Computed values

Calculations on an O vacancy in a stack of amorphous Al₂O₃ sandwiched between Mo(110) electrodes, with an excess of 6.2 O per nm² (interface 2, a-Al₂O₃ side, 3.9 Å from the electrode's surface plane, site bonded to 3 Al, 8.9×10¹³ /cm²) with r2SCAN meta-GGA (remark: one site in one model) yield a defect-to-electrode electron transfer (Bader charge analysis) of 1.02 and a minimum Al–Al separation across the vacancy of 3.00 Å. Calculations on V_O in an amorphous-Al₂O₃ stack between TaN(001) electrodes (d = 2.1 Å from the electrode's outermost plane, interface 2, 3 Al + 1 Ta coordination, 8.0×10¹³ cm^-2) with LAK (remark: one site in one model; the defect moves or rebonds away from this site) yield a defect-to-electrode electron transfer (Bader charge analysis) of 1.27. With DFT (PBEsol), we obtain for Al on Zr's site in a stack of monoclinic ZrO2(010) between TiN(001) electrodes with 5.5 more O per nm² (3.4 Å from the electrode's outer plane at interface 1, in the monoclinic ZrO2, at a site bonded to 7 O, 9.2×10¹³ per cm²) (remark: one site in one model; the defect moves or rebonds away from this site) a defect-to-electrode electron transfer (Bader charge analysis) of -0.34 and an atoms-in-molecules (AIM) net charge on the aluminum atom of 2.53 e. With HSE06 hybrid DFT, we obtain for substitutional C at the O site in orthorhombic Hf₀.₅Zr₀.₅O₂ between TiN(111) electrodes with an excess of 5.6 O per nm² (d = 1.4 Å from the electrode's outermost plane, interface 1, 2 Hf + 3 Ti coordination, 6.3×10¹³ cm^-2) (remark: one site in one model; run without spin) a defect-to-electrode electron transfer (Bader charge analysis) of -0.68 and an atoms-in-molecules (AIM) net charge on the carbon atom of -2.05 e.